Computed values

With DFT-r2SCAN, we obtain for a (110)-oriented FeMn₂Ni₂Pt surface (#99) (7.7 Å film) an average nearest-neighbour interatomic distance of 2.472 Å, an extent of the slab's atomic coordinates along the surface normal of 6.364 Å and a shortest interatomic distance of 2.370 Å. With DFT-PBEsol, we obtain for a (010)-oriented AgCoY₄ surface (#15) (12.1 Å film) an average nearest-neighbour interatomic distance of 2.801 Å, an extent of the slab's atomic coordinates along the surface normal of 10.17 Å and a shortest interatomic distance of 2.642 Å. With DFT-HSE06, we obtain for a (001)-oriented RuSeTe surface (#14) (12.3 Å film) an average nearest-neighbour interatomic distance of 2.481 Å, an extent of the slab's atomic coordinates along the surface normal of 10.52 Å and a shortest interatomic distance of 2.361 Å. With DFT-HSE06, we obtain for the (100) surface of Tl4InBr5 (I4/m) (15.5 Å film) an average nearest-neighbour interatomic distance of 3.205 Å, an extent of the slab's atomic coordinates along the surface normal of 14.55 Å and a shortest interatomic distance of 3.086 Å. With DFT-r2SCAN, we obtain for a (001)-oriented Al₅V₄ surface (#139) (7.1 Å film) an average nearest-neighbour interatomic distance of 2.558 Å, an extent of the slab's atomic coordinates along the surface normal of 5.716 Å and a shortest interatomic distance of 2.373 Å. Calculations on the (110) surface of ZrTiO4 (I41md) (7.1 Å film) with DFT-HSE06 yield an average nearest-neighbour interatomic distance of 1.902 Å, an extent of the slab's atomic coordinates along the surface normal of 6.616 Å and a shortest interatomic distance of 1.791 Å. Calculations on a (112̄0)-oriented CsNdS₂ surface (#166) (4.2 Å film) with DFT-PBEsol yield an average nearest-neighbour interatomic distance of 2.839 Å, an extent of the slab's atomic coordinates along the surface normal of 2.730 Å and a shortest interatomic distance of 2.638 Å. Calculations on a (112̄0)-oriented AsGa₂InN₂ surface (#156) (5.3 Å film) with DFT-r2SCAN yield an average nearest-neighbour interatomic distance of 2.007 Å, an extent of the slab's atomic coordinates along the surface normal of 4.656 Å and a shortest interatomic distance of 1.844 Å. Calculations on a (111) film of titanium trialuminide (TiAl₃) (about 11 Å thick, with Ir for the outermost Al) with DFT-PBEsol yield an average nearest-neighbour interatomic distance of 2.604 Å, a height difference Δz between the highest and lowest atoms of 9.244 Å and a dNN between a substituted site and the rest of the film of 2.523 Å. With DFT-r2SCAN, we obtain for a (101̄0)-oriented RuSb₂Y₆ surface (#189) (7.0 Å film) an average nearest-neighbour interatomic distance of 2.956 Å, an extent of the slab's atomic coordinates along the surface normal of 5.343 Å and a shortest interatomic distance of 2.845 Å. Calculations on a (101̄0)-oriented beta-dichromium nitride surface (#162) (4.1 Å film) with DFT-r2SCAN yield an average nearest-neighbour interatomic distance of 1.888 Å, an extent of the slab's atomic coordinates along the surface normal of 2.934 Å and a shortest interatomic distance of 1.847 Å. Calculations on the (001) surface of LiFeSn2O6 (C2/c) (5.5 Å film) with DFT-HSE06 (remark: not the ground state) yield an average nearest-neighbour interatomic distance of 1.928 Å, an extent of the slab's atomic coordinates along the surface normal of 4.498 Å and a shortest interatomic distance of 1.866 Å. Calculations on a sheet of Hf₂Se₆Sn (#162) (1 layer) with HSE06+D3 yield an average nearest-neighbour interatomic distance of 2.677 Å, a height difference Δz between the highest and lowest atoms of 3.132 Å and a unit-cell parameter a of 6.537 Å. With DFT-HSE06, we obtain for a (112̄0)-oriented AuBa₂P surface (#166) (4.6 Å film) an average nearest-neighbour interatomic distance of 3.040 Å, an extent of the slab's atomic coordinates along the surface normal of 2.479 Å and a shortest interatomic distance of 2.962 Å. Calculations on a (101̄0)-oriented ordered Sc₀.₅Ga₀.₅N surface (#166) (5.4 Å film) with DFT-HSE06 yield an average nearest-neighbour interatomic distance of 1.922 Å, an extent of the slab's atomic coordinates along the surface normal of 7.684 Å and a shortest interatomic distance of 1.833 Å. With DFT-r2SCAN, we obtain for a (100)-oriented IrMg₂Zn₂ surface (#15) (9.1 Å film) an average nearest-neighbour interatomic distance of 2.628 Å, an extent of the slab's atomic coordinates along the surface normal of 7.789 Å and a shortest interatomic distance of 2.601 Å. With DFT-r2SCAN, we obtain for the (001) surface of CuTiGe (I4/mmm) (13.0 Å film) an average nearest-neighbour interatomic distance of 2.556 Å, an extent of the slab's atomic coordinates along the surface normal of 10.66 Å and a shortest interatomic distance of 2.533 Å. With DFT-r2SCAN, we obtain for a (010)-oriented AsCdPPb surface (#9) (8.6 Å film) an average nearest-neighbour interatomic distance of 2.588 Å, an extent of the slab's atomic coordinates along the surface normal of 7.149 Å and a shortest interatomic distance of 2.523 Å. With DFT-r2SCAN, we obtain for a (100)-oriented Au₂Si₂Yb surface (#139) (8.5 Å film) an average nearest-neighbour interatomic distance of 2.551 Å, an extent of the slab's atomic coordinates along the surface normal of 6.704 Å and a shortest interatomic distance of 2.315 Å. With DFT-r2SCAN, we obtain for a (101)-oriented Ge₃MoNb₄ surface (#140) (6.8 Å film) an average nearest-neighbour interatomic distance of 2.628 Å, an extent of the slab's atomic coordinates along the surface normal of 5.553 Å and a shortest interatomic distance of 2.570 Å. With r2SCAN+D3(BJ), we obtain for a sheet of MoNbS₃Se (#6) (4 layers) an average nearest-neighbour interatomic distance of 2.441 Å, a height difference Δz between the highest and lowest atoms of 21.57 Å and an average interlayer spacing of 6.109 Å. With DFT-r2SCAN, we obtain for a (110)-oriented AlNbNiRu surface (#216) (6.4 Å film) an average nearest-neighbour interatomic distance of 2.548 Å, an extent of the slab's atomic coordinates along the surface normal of 4.348 Å and a shortest interatomic distance of 2.488 Å. With DFT-r2SCAN, we obtain for a (101̄1)-oriented Ir₆Nb₇ surface (#166) (13.4 Å film) an average nearest-neighbour interatomic distance of 2.637 Å, an extent of the slab's atomic coordinates along the surface normal of 12.79 Å and a shortest interatomic distance of 2.552 Å. Calculations on a (100)-oriented Al₄InPSb₄ surface (#82) (19.2 Å film) with DFT-r2SCAN yield an average nearest-neighbour interatomic distance of 2.569 Å, an extent of the slab's atomic coordinates along the surface normal of 18.56 Å and a shortest interatomic distance of 2.395 Å. Calculations on the (11-20) surface of Mo2GaC (R3m) (9.0 Å film) with DFT-r2SCAN yield an average nearest-neighbour interatomic distance of 2.202 Å, an extent of the slab's atomic coordinates along the surface normal of 7.865 Å and a shortest interatomic distance of 1.974 Å. Calculations on a (101̄0)-oriented D019 Fe₃Ge surface (8.8 Å film) with DFT-PBEsol yield an average nearest-neighbour interatomic distance of 2.430 Å, an extent of the slab's atomic coordinates along the surface normal of 7.284 Å and a shortest interatomic distance of 2.354 Å. With DFT-r2SCAN, we obtain for a (010)-oriented AgCa₄CuN₂ surface (#38) (3.5 Å film) an average nearest-neighbour interatomic distance of 2.303 Å, an extent of the slab's atomic coordinates along the surface normal of 6.300 Å and a shortest interatomic distance of 2.126 Å. Calculations on a (010)-oriented C₂ErNi surface (#38) (4.5 Å film) with DFT-PBEsol yield an average nearest-neighbour interatomic distance of 1.739 Å, an extent of the slab's atomic coordinates along the surface normal of 3.147 Å and a shortest interatomic distance of 1.346 Å. Calculations on the (100) surface of Pb3Sn2SeTe4 (I4/mmm) (8.9 Å film) with DFT-HSE06 yield an average nearest-neighbour interatomic distance of 2.977 Å, an extent of the slab's atomic coordinates along the surface normal of 7.594 Å and a shortest interatomic distance of 2.868 Å. Calculations on a (112̄0)-oriented Ge₃Se₃SnTe surface (#160) (8.1 Å film) with DFT-HSE06 yield an average nearest-neighbour interatomic distance of 2.626 Å, an extent of the slab's atomic coordinates along the surface normal of 6.378 Å and a shortest interatomic distance of 2.497 Å. Calculations on the (11-20) surface of ScMoC2 (P63/mmc) (4.7 Å film) with DFT-r2SCAN yield an average nearest-neighbour interatomic distance of 1.876 Å, an extent of the slab's atomic coordinates along the surface normal of 4.008 Å and a shortest interatomic distance of 1.358 Å. With DFT-PBEsol, we obtain for the (0001) surface of BaMg3 (P63/mmc) (8.1 Å film) an average nearest-neighbour interatomic distance of 3.311 Å, an extent of the slab's atomic coordinates along the surface normal of 6.147 Å and a shortest interatomic distance of 3.221 Å.